DFT results

Formula & Space group & Method & Formation energy from the elements [eV/atom] \\
\hline
Sn$_2$Pd$_4$ScY & R$\bar{3}$m & r²SCAN & -0.90 \\